DFT results

| Crystal | Space group | System | Theory | Remark | Log10 of the equilibrium concentration per lattice site at 400 °C (stoichiometric crystal) | Log10 of the equilibrium concentration per lattice site at 400 °C (0.2 at.% excess Al) | Log10 of the equilibrium concentration per lattice site at 400 °C (0.2 at.% excess Ta) |
|---|---|---|---|---|---|---|---|
| tantalum trialuminide (Al3Ta) | I4/mmm | Ta_i center, Ta-Al dumbbell on the Al site, approximately along ⟨001⟩, D0_22 structure | PBEsol + dilute-defect thermodynamics with r2SCAN vibrations | not checked against measurements | -47.9 | -54.5 | -43.0 |